1. ferroelectric o-phase (Pca21) Hf0.5Zr0.5O2 (111) layer between two grounded Ru (0001) contacts, 6 cation planes thick, ordered alloy, hcp Ru strained to fit the film, abrupt single-domain model, polarization counted from cubic fluorite, with Sr in place of all the outermost cations and 1 O removed for each outermost cation at its top interface, polarized toward the top interface, at the interface that the polarization points toward: r²SCAN+rVV10 (remark: not checked against measurements; the film reconstructed here) areal density of contacts from the film's O to the electrode's Ru 2.2 per nm², shortest length of contacts from the film's O to the electrode's Ru 2.02 Å, mean length of contacts from the film's O to the electrode's Ru 2.02 Å, areal density of contacts from the film's Sr to the electrode's Ru 30.9 per nm², shortest length of contacts from the film's Sr to the electrode's Ru 3.04 Å, mean length of contacts from the film's Sr to the electrode's Ru 3.63 Å